Calculated properties

We ran VASP (PBE) on A-type CoSi2/Si (Ir first, doping 3 × 10²⁰ cm⁻³) and found that its Fermi-level depth (in the slab's own bands) is 0.00 eV, its log₁₀ ρc,n is -9.36 Ω cm² and its base-10 logarithm of the contact resistivity to p-type material is -8.49 Ω cm².

When the La-first Ca3Si5-on-Si stack (plane 1 Sn occupancy 3/3, N_dop = 3 × 10²⁰ cm⁻³) is calculated with VASP (PBE), the Fermi-level depth (in the slab's own bands) is 0.00 eV, the log₁₀ ρc,n is -9.33 Ω cm² and the base-10 logarithm of the contact resistivity to p-type material is -8.56 Ω cm².

We ran VASP (PBE) on the Y3Si5–Si junction (Sn fraction 3/3 in atomic layer 1, doping density N = 3 × 10²⁰ cm⁻³) and found that its Fermi-level depth (in the slab's own bands) is 0.0098 eV, its log₁₀ ρc,n is -9.40 Ω cm² and its base-10 logarithm of the contact resistivity to p-type material is -8.37 Ω cm².